Q: What does r²SCAN+rVV10 give for Ga₃Sb₂As [#36]?
A: The magnetic moment per atom is 0.00 μB per atom.

Q: What does r²SCAN+rVV10 give for NaBN [#28]?
A: The magnetic moment per atom is 0.00 μB per atom.

Q: What does DFT-r2SCAN give for CdTlSb [#129]?
A: The magnetic moment per atom is 0.00 μB per atom.

Task: estimate the DFT-PBE result for Tc₂BeB [#38].
Answer: V/N 10.3 A^3/atom